First-principles data

tetragonal AlFe₄Si₃ [P4/mmm], (101)-oriented surface, terminated by a half-occupied layer of Fe, with AlSi, 2 Fe and 2 Si beneath | r²SCAN | work function 4.6 eV
Li2Pt [P6/mmm], (11-20) surface, ending in Li2Pt over Li2Pt | r²SCAN | surface energy σ 0.9 J m-2